Ti-doped polar orthorhombic ZrO2 (Pca2₁) with Ti on 12.5% of cation sites (Zr28Ti4O64 SQS (one configuration), (001) film, in-plane strain -2% biaxial, single domain, long axis labelled 1, polarization axis labelled 3 with its sense taken from the fluorite parent) was studied in r2SCAN+rVV10 (remark: not checked against measurements), where its C44 equals 87 GPa, its C55 equals 94 GPa and its C66 equals 140 GPa.

The reaction SiH3(NSi2H6) → SiH2(NSi2H6)* + H* at a full inhibitor layer of (dimethylamino)trimethylsilane (bound by SiMe3(NMe2) → SiC5H14N* + ½ H2; 2.0 per nm²) on bare (110) face of tungsten (1.48 nm² surface unit cell) was studied in r2SCAN+rVV10 (remark: the inhibitors move aside, over an unknown barrier), where its transition-state Si–H distance (reacting atoms) equals 1.90 Å, its transition-state Si–W distance (reacting atoms) equals 2.62 Å and its transition-state H–W distance (reacting atoms) equals 3.04 Å.

Within scalar-relativistic r2SCAN, the Fe + Xe system (two neutral atoms in free space) (lowest electronic state found, relative to the separated-atom limit) (remark: not checked against measurements) is found to have a pair potential V(r) at r = 0.7 Å of 664.1 eV, a pair potential V(r) at r = 0.8 Å of 412.8 eV, a pair potential V(r) at r = 0.9 Å of 259.6 eV, a pair potential V(r) at r = 1 Å of 162.4 eV, a pair potential V(r) at r = 1.1 Å of 104.3 eV and a pair potential V(r) at r = 1.2 Å of 69.90 eV.

gaseous RuCl2Br2 (name: dibromodichlororuthenium) was studied in ωB97M-V//ωB97X-D3(BJ), where its relative electronic energy of the triplet (singlet = 0) equals 0.26 eV and its singlet → quintet electronic energy change ΔE equals 0.33 eV.

An O atom (bonded to 3 Ga; 3.45 Å from the defect) at interstitial H (charge +1; as a hydroxyl; nearest metals Ga at 2.4 Å, Ga at 2.5 Å, Ga at 2.6 Å, Ga at 2.6 Å and Ga at 2.7 Å) in glassy Ga2O3 was studied in r2SCAN (remark: not checked against measurements; a learned potential made the glass; without the cell's charged background, about 0.2 eV higher per unit of positive charge; with the core hole its sign may differ), where its initial-state O 1s core-level shift (CLS) from the mean O binding energy in the defect-free film equals 0.29 eV and its initial-state O 1s core-level binding energy shift relative to the same atom in the defect-free structure equals 0.09 eV.

Ga–O bond cleavage in Ga(OH)2(H2O)-OGa(OH)2(H2O) (a cluster model of Ga2O3) by aqueous NH2OH attacking through its O atom (microsolvated by 3 additional H2O, etchant at 1 M, associative route (new group binds the metal first), not the lowest identified) was studied in r2SCAN-D4/SMD//B3LYP-D4 (remark: this method missed its lab check; the metal has fewer neighbors than in many solids, so may react far more easily than its film; the metal may hold too few waters; ωB97M-V's barriers on metals are below measured ones; forms with a further bridge, which can be much lower, were left out), where its Gibbs energy of activation at 25 °C taken as the largest increase from the reactants or any preceding minimum equals 39.5 kJ mol⁻¹.

Within r2SCAN, O-vacancy defect in a-In-Ga-Zn-O of metal composition In:Ga:Zn = 1:1:2 (atomic) (mean of O bonded to 3 In and 1 Zn) (remark: a learned potential made the glass; not checked against measurements) is found to have a relative site energy versus the average O site (q = +2) of -0.16 eV.

Within PBEsol, the interface between bcc tungsten (110) and fcc rhodium (111) (stack given from the bottom upwards, 5:6 matched surface cells, coherency strain up to 1.9%, azimuthal misorientation 19° between successive crystals' close-packed rows) (remark: the same calculation in r2SCAN missed its lab check; an idealized interface; a lower structure may exist) is found to have a work of adhesion between lower W and upper Rh of 5.49 J/m^2.